Task: estimate the ωB97M-V/SMD//B3LYP-D4 result for the aqueous oxidation of the Ge-Ge bond of GeH3-GeH3 (a cluster model of germanium) by H2SO5 (3 further explicit waters, etchant at 1 mol/L, its parts already together, one-step oxidation) (remark: this method missed its lab check; probably too high, as this functional overestimates saddles with a long O-O bond).
Answer: electronic energy of the transition state relative to the separated reactants (2 Ge-O bonds form, Ge-Ge breaks, O-O breaks and 2 H transfers) 112.7 kJ/mol